rev-vdW-DF2 run on solid Li2(C10H18N3)2 (C10H18N3 has SMILES CN(C)Cc1ccc(CN(C)C)[n-]1), crystalline molecular solid, P21/c symmetry, primitive-cell Z = 4 finished: average lithium–nitrogen bond length = 2.092 Å, mean Li···Li distance of bridged pairs = 2.574 Å, shortest intermolecular C···H distance = 2.76 Å, intermolecular d_min(H···H) = 2.21 Å, intermolecular d_min(C···C) = 3.46 Å, shortest intermolecular C···Li distance = 4.09 Å